Cu2NaAsSe4 (No. 111), using the AgCu2AsSe4 cell parameters
functional: GGA-PBEsol
density of states within about 0.2 eV of the Fermi level: 0.359 states/eV per atom